With HSE06 hybrid DFT, we obtain for V(Al) in Al2GaSb3 in Cc (4a (0.0, 0.42, 1.0)) (remark: further charges may be stable) a (+/−) thermodynamic transition level above the valence band edge of 0.21 eV and a (+/−) thermodynamic transition level below the conduction band edge of 1.37 eV.
With HSE06 hybrid DFT, we obtain for V(S) in InZnPS in R3m (remark: further charges may be stable) a (2+/0) thermodynamic transition level above the valence band edge of 0.71 eV and a (2+/0) thermodynamic transition level below the conduction band edge of 0.99 eV.
With HSE06 hybrid DFT, we obtain for Sn(In) in In6TeO12 in R-3 a (+/0) thermodynamic transition level above the valence band edge of 2.86 eV and a donor ionization energy (+/0) of 0.01 eV.
With HSE06 hybrid DFT, we obtain for interstitial O in monoclinic GaAlO3 in C2/m a (+/0) thermodynamic transition level above the valence band edge of 1.20 eV, a donor ionization energy (+/0) of 3.99 eV, a (0/2−) thermodynamic transition level above the valence band edge of 3.37 eV and a (0/2−) thermodynamic transition level below the conduction band edge of 1.81 eV.
With r²SCAN with HSE06 band edges, we obtain for K(Ba) in barium indate in Ima2 (remark: further charges may be stable) an acceptor ionization energy (0/−) of 0.29 eV and a (0/−) thermodynamic transition level below the conduction band edge of 1.89 eV.
Calculations on the Ta(Sn)-V(Sn) complex in rutile tin dioxide in P42/mnm with HSE06 hybrid DFT (remark: the host may rearrange around Ta_Sn–v_Sn(0); Ta_Sn–v_Sn can rearrange into a lower defect) yield a (0/2−) thermodynamic transition level above the valence band edge of 1.92 eV and a (0/2−) thermodynamic transition level below the conduction band edge of 0.92 eV.
Calculations on H(i) in barium hexachloroplatinate in C2/c with DD-RSH-CAM yield a (+/0) thermodynamic transition level above the valence band edge of 2.96 eV, a donor ionization energy (+/0) of 1.67 eV, an acceptor ionization energy (0/−) of 3.71 eV and a (0/−) thermodynamic transition level below the conduction band edge of 0.92 eV.
With HSE06 hybrid DFT, we obtain for Hg(Cu) in stannite SnHgCu2Te4 (remark: further charges may be stable) a (+/0) thermodynamic transition level above the valence band edge of 0.39 eV and a donor ionization energy (+/0) of 0.00 eV.
Calculations on Al on Ge's site in CuInGeSe4 in I-4 with r²SCAN+rVV10 with HSE06 band edges yield an acceptor ionization energy (0/−) of 0.07 eV and a (0/−) thermodynamic transition level below the conduction band edge of 1.67 eV.
With HSE06 hybrid DFT, we obtain for N on S's site in Y3GaS6 in Cmc21 (site 8b at 0.16 0.23 0.8) a (+/−) thermodynamic transition level above the valence band edge of 0.88 eV and a (+/−) thermodynamic transition level below the conduction band edge of 2.22 eV.
Calculations on V(Au) in AuK5P2 in P63/mmc with r²SCAN+rVV10 with HSE06 band edges yield an acceptor ionization energy (0/−) of 0.63 eV and a (0/−) thermodynamic transition level below the conduction band edge of 0.59 eV.
With HSE06 hybrid DFT, we obtain for Sb(Ge) in Hf3GeO8 in I-42m a (+/−) thermodynamic transition level above the valence band edge of 4.05 eV and a (+/−) thermodynamic transition level below the conduction band edge of 2.33 eV.
Calculations on the Al(Si)-Ti(Si) complex in β-silicon nitride with PBE0 yield an acceptor ionization energy (0/−) of 0.92 eV and a (−/2−) thermodynamic transition level above the valence band edge of 4.69 eV.
With DD-RSH-CAM, we obtain for Si(N) in C28H16Cu2FeN12 in P-1 (Wyck. 2i, x/a = 0.12, y/b = 0.09, z/c = 0.86) an acceptor ionization energy (0/−) of 3.74 eV and a (0/−) thermodynamic transition level below the conduction band edge of 1.40 eV.
Calculations on S(O) in alpha-strontium phosphate in R-3m (Wyck. 6c, x/a = 0, y/b = 0, z/c = 0.33) with HSE06 hybrid DFT yield a (2+/0) thermodynamic transition level above the valence band edge of 1.65 eV, a (2+/0) thermodynamic transition level below the conduction band edge of 5.79 eV, a (0/2−) thermodynamic transition level above the valence band edge of 6.28 eV and a (0/2−) thermodynamic transition level below the conduction band edge of 1.16 eV.
With HSE06 hybrid DFT, we obtain for H(i) in WSr3N4 in Pmn21 a (+/−) thermodynamic transition level above the valence band edge of 1.76 eV and a (+/−) thermodynamic transition level below the conduction band edge of 1.37 eV.
With HSE06 hybrid DFT, we obtain for Zn(N) in ZnBa2N2 in I4/mmm a (3+/2+) thermodynamic transition level above the valence band edge of 0.57 eV, a (3+/2+) thermodynamic transition level below the conduction band edge of 0.70 eV, a (2+/+) thermodynamic transition level above the valence band edge of 0.83 eV and a (2+/+) thermodynamic transition level below the conduction band edge of 0.45 eV.
With HSE06 hybrid DFT, we obtain for Be(Al) in pyrope garnet Al2Mg3Si3O12 (remark: further charges may be stable) an acceptor ionization energy (0/−) of 0.86 eV and a (0/−) thermodynamic transition level below the conduction band edge of 6.19 eV.
With HSE06 hybrid DFT, we obtain for Ta(Cu) in TaCuRb2Se4 in Fddd a (+/0) thermodynamic transition level above the valence band edge of 1.14 eV and a donor ionization energy (+/0) of 1.77 eV.
Calculations on V(O) in GaLaOS2 in Pbcm with r²SCAN with HSE06 band edges (remark: further charges may be stable) yield a (0/2−) thermodynamic transition level above the valence band edge of 2.71 eV and a (0/2−) thermodynamic transition level below the conduction band edge of 0.33 eV.
Calculations on V(Al) in ordered Ga0.875Al0.125P in F-43m with HSE06 hybrid DFT (remark: further charges may be stable) yield a (+/2−) thermodynamic transition level above the valence band edge of 1.18 eV, a (+/2−) thermodynamic transition level below the conduction band edge of 1.08 eV, a (2−/3−) thermodynamic transition level above the valence band edge of 1.27 eV and a (2−/3−) thermodynamic transition level below the conduction band edge of 1.00 eV.
With HSE06 hybrid DFT, we obtain for V(H) in MgCsH3 in R-3m (Wyckoff position 18h (0.14, 0.86, 0.56)) (remark: further charges may be stable) a (+/0) thermodynamic transition level above the valence band edge of 2.89 eV and a donor ionization energy (+/0) of 0.79 eV.
Calculations on Mg(i) in MgBaO2 in P4/nmm with HSE06 hybrid DFT (remark: further charges may be stable) yield a (2+/+) thermodynamic transition level above the valence band edge of 4.12 eV, a (2+/+) thermodynamic transition level below the conduction band edge of 0.07 eV, a (+/0) thermodynamic transition level above the valence band edge of 4.17 eV and a donor ionization energy (+/0) of 0.02 eV.
Calculations on Cl(S) in anorpiment (arsenic trisulfide) (Wyck. 2i, x/a = 0.31, y/b = 0.78, z/c = 0.62) with HSE06 hybrid DFT yield a (+/0) thermodynamic transition level above the valence band edge of 1.10 eV, a donor ionization energy (+/0) of 1.54 eV, an acceptor ionization energy (0/−) of 1.59 eV and a (0/−) thermodynamic transition level below the conduction band edge of 1.05 eV.